[r2SCAN] low-density amorphous structure of InGaZnO₄ at 5.24 grams per cubic centimetre, H atom (neighbours Ga at 1.53 Å (which has 3 O), Zn at 2.08 Å (3 O); nearest O at 2.12 and 2.71 Å) at an O vacancy with one H 3.9 Å away (charge 0; as H on metal; the missing O was bonded to 1 In, 2 Ga and 1 Zn; the metals nearest to the vacant site are In at 2.0 Å, Zn at 2.3 Å, Zn at 2.4 Å, In at 2.6 Å and Zn at 3.5 Å) (remark: a learned potential made the glass; it may ionize in a larger cell; this form is never the stable one in HSE06): s contribution to the local spin moment in the PAW sphere = 0.003 electrons